Computed values

Task: estimate the optB88-vdW result for lithium incorporated on the platinum sublattice in L12 TiPt3 (1 of 24 replaced).
Answer: density of states within about 0.4 eV of the Fermi level 0.861 states/eV per atom

Task: estimate the HSE06 result for a neutral yttrium-site vacancy (site 2 of 2) in monoclinic Y6Sb5Se (C2/m) (36-atom supercell).
Answer: density of states within about 0.4 eV of the Fermi level 0.137 states/eV per atom

Task: estimate the r2SCAN+SOC result for a neutral Al vacancy (site 1 of 5) in Ag5Al7 (Pm) (24-atom cell).
Answer: density of states within about 0.4 eV of the Fermi level 0.297 states/eV per atom

Task: estimate the PBEsol result for Ag6AsPO6 (R3).
Answer: energy of formation -0.66 eV per atom

Q: What does GW (G0W0 from r2SCAN) give for MgPb2Se3 (P-3m1)?
A: The calculated band gap is 0.62 eV.

Q: What does PBEsol give for tin incorporated on the antimony sublattice in hexagonal Hf5GaSb3 (P6_3/mcm) (1 of 12 replaced)?
A: The density of states within about 0.4 eV of the Fermi level is 0.412 states/eV per atom.

Q: What does PBEsol give for monoclinic SrMg3SnN4 (Cm) (remark: doubtful)?
A: The hole mass (harmonic mean over directions) is 1.120 m_e.

Q: What does mBJ give for aluminum incorporated on the silicon sublattice (site 3 of 4) in monoclinic SnGeSi4N8 (Pm) (1 of 8 replaced)?
A: The net spin moment of the cell is 1 μB and the largest spin moment on one atom is 0.467 μB.

Q: What does r2SCAN give for orthorhombic La2CoIn (Cmcm)?
A: The density of states within about 0.4 eV of the Fermi level is 0.717 states/eV per atom.

Task: estimate the MGGAC result for a (0001)-oriented hexagonal CrRu3 surface (P6_3/mmc) (4.2-Å-thick slab).
Answer: work function 4.96 eV

Task: estimate the MN15-L result for beta-MoSi2.
Answer: calculated gap between filled and empty levels 0.140 eV

Q: What does MEAM (force field) give for a (111)-oriented body-centered cubic V surface (7.7-Å-thick slab)?
A: The surface energy is 2.70 J/m².
When V (bcc, Im-3m) is measured, the mean surface energy is 2.5 J/m².

Task: estimate the PET-MAD-S 1.6 (machine-learned potential) result for monoclinic FrRbCu2Te2 (Cm).
Answer: bulk modulus 19 GPa

Task: estimate the r2SCAN result for a (010)-oriented orthorhombic MgCdHg3Te5 surface (Imm2) (9.2-Å-thick slab).
Answer: mean distance to the nearest neighbour 2.780 Å, distance between the film's outermost nuclei 7.503 Å and shortest distance between two atoms 2.748 Å

Q: What does rVV10 give for a two-dimensional (2D) nanosheet of monoclinic InAlCl6 (C2) (thickness of 3 layers)?
A: The ionization potential is 7.95 eV.

Q: What does r2SCAN+SOC give for phosphorus incorporated on the boron sublattice (7-fold site) in rhombohedral NiB4 (R-3m) (1 of 52 replaced)?
A: The density of states within about 0.4 eV of the Fermi level is 0.165 states/eV per atom.

Task: estimate the r2SCAN result for hexagonal HfZrGe (P-62m).
Answer: volume 19.9 Å³ per atom

Q: What does DD-RSH-CAM give for indium incorporated on the calcium sublattice in monoclinic CaCrF5 (C2/c) (1 of 4 replaced)?
A: The calculated widest gap near the Fermi level is 5.520 eV, the calculated gap between filled and empty levels is 2.071 eV, the net spin moment of the cell is 13 μB and the largest spin moment on one atom is 2.993 μB.

Q: What does r2SCAN give for MoNi4 (C2/m)?
A: The longitudinal speed of sound in a polycrystal is 5.751 km/s, the transverse speed of sound in a polycrystal is 2.763 km/s and the elastic Debye temperature is 406.9 K.

Q: What does HSE06+D3(BJ) give for monoclinic ScIBr (P2_1/m) (remark: doubtful: the cells may differ in a second way, such as a distortion that only some of them made, so their differences needn't come from the stated change)?
A: The density of states within about 0.4 eV of the Fermi level is 0.501 states/eV per atom.

Task: estimate the HSE03 result for tetragonal BaCa3Mg4P4H4 (I4mm).
Answer: calculated band gap 1.63 eV

Task: estimate the r2SCAN+rVV10 result for a two-dimensional (2D) nanosheet of Sn2NiF6.
Answer: electron affinity 3.98 eV

Task: estimate the BLYP result for a (100)-oriented orthorhombic Ba2CdAsBi surface (Cmc2_1) (9.4-Å-thick slab).
Answer: ionization potential 3.07 eV

Q: What does Stillinger-Weber (force field) give for Hg4ZnS5 (I-4m2) (remark: without LO-TO splitting)?
A: The top optical phonon is 430 cm⁻¹.

Q: What does r2SCAN give for a neutral La vacancy (site 4 of 4) in MgLa9Sn2 (P4/mmm) (24-atom cell)?
A: The mean outward shift of the defect site's first shell of neighbours is -0.050 Å and the largest shift of a host atom is 0.268 Å.

Q: What does HISS give for a (100)-oriented orthorhombic SrCuCo2F8 surface (Cmmm) (10.2-Å-thick slab)?
A: The electron affinity is 4.48 eV.

Task: estimate the PBEsol result for a (101)-oriented tetragonal La5AgIn4 surface (P4/mmm) (10.9-Å-thick slab).
Answer: work function 3.56 eV

Q: What does PBEsol give for a neutral magnesium-site vacancy in NiAs-type MgSe (36-atom supercell) (remark: doubtful: the moment doesn't fit the electron count, so bands are partly filled on this k-mesh)?
A: The net spin moment of the cell is 0.773 μB and the largest spin moment on one atom is 0.082 μB.

Q: What does OFR2 give for aluminum incorporated on the tin sublattice (5-fold site) in tetragonal Sr2MgIr4Sn3 (P-4m2) (8.33% Al doping)?
A: The density of states within about 0.4 eV of the Fermi level is 0.407 states/eV per atom.

Task: estimate the r2SCAN result for cubic MgZrPdAg (F-43m).
Answer: volume 18.1 Å³ per atom

Q: What does r2SCAN give for trigonal Ag5Cu4 (P31m)?
A: The density of states within about 0.2 eV of the Fermi level is 0.238 states/eV per atom.

Q: What does HSE06 give for Ca5Ge3 (I4/mcm) (remark: doubtful: the average over energy may be far from the value at the Fermi level itself, and can even change the other way)?
A: The density of states within about 0.4 eV of the Fermi level is 0.391 states/eV per atom.